Simulation summary

gaseous MoBr2 by ωB97M-V//PBE0-D3(BJ) => ground-state multiplicity 5
InGaZnO4 (amorphous), In atom (neighbours O at 2.03, 2.13, 2.17 and 2.21 Å; H at 1.78 Å; nearest metal Zn at 3.01 Å; 1.78 Å from the defect) at an O vacancy holding one H (charge +1; as H on metal; the missing O was bonded to 3 In; nearest metals In at 2.0 Å, In at 2.1 Å, In at 2.3 Å, Zn at 3.1 Å and In at 3.1 Å) by LAK ΔSCF on r2SCAN geometries (remark: not checked against measurements; a learned potential made the glass; without the cell's charged background, about 0.2 eV higher per unit of positive charge) => core-electron binding energy shift ΔCEBE of In 3d from the In mean in the defect-free film 0.01 eV
In-Ga-Zn oxide (amorphous, 1:3:2 metal atomic ratio), O atom (bonded to 2 In, 1 Ga and 1 Zn; 3.92 Å from the defect) at an O vacancy (charge 0; the missing O was bonded to 1 In and 2 Ga; nearest metals Ga at 1.5 Å, Ga at 1.6 Å, In at 2.7 Å, Zn at 3.3 Å and In at 3.5 Å) by LAK on r2SCAN geometries (remark: such values missed their lab check; a learned potential made the glass) => oxygen-17 quadrupolar coupling C_Q -2.50 MHz
sphalerite-type Al0.75Sc0.25N with Ga occupying 33.3% of the cation sublattice, zero external stress, random alloy modelled by one Al20Ga16Sc12N48 SQS by DFT-LDA => unit-cell parameter a 4.495 Å
Mo3Pt2N in P4132, r2SCAN structure by HSE06 + Boltzmann transport with a constant relaxation time (remark: the same calculation in r2SCAN missed its lab check on Hall coefficients for a constant mean free path) => ordinary low-field Hall coefficient RH at 295 K (negative for electrons) 22.0 ×10⁻¹⁰ m³/C
tungstenite (S2W) in P6_3/mmc, K interstitial, Δμi = 0 for all elements, relative to the elemental phases by HSE06 hybrid DFT (remark: a lower state may be missing; not checked against measurements) => formation energy with the Fermi level at midgap 1.53 eV, energetically most favorable charge state, Fermi level halfway between VBM and CBM 1 e, defect formation energy at the valence band maximum (q = +1) 0.73 eV
wurtzite OZn in P6_3mc, N replacing O complexed with a missing O atom, charge +2, spin 1/2, about Cs symmetry, nucleus: Zn with 3 O at 1.95 to 1.97 Å and 1 N at 2.06 Å, 2.06 Å from the atom with the most spin, mean of 2 alike by r2SCAN on HSE06 geometries => ⁶⁷Zn quadrupolar coupling constant CQ 15.9 MHz, spin density integrated over the atom's Voronoi cell 0.050 electrons
Cu–Br pair (neutral atoms, isolated), CM-frame energies, classical scattering off the repulsive wall of the lowest electronic state found by scalar-relativistic ωB97M-V (remark: not checked against measurements) => momentum-transfer cross section at 100 eV 3.64 Å², momentum-transfer cross section at 300 eV 2.34 Å², momentum-transfer cross section at 1000 eV 1.32 Å², momentum-transfer cross section at 3000 eV 0.678 Å²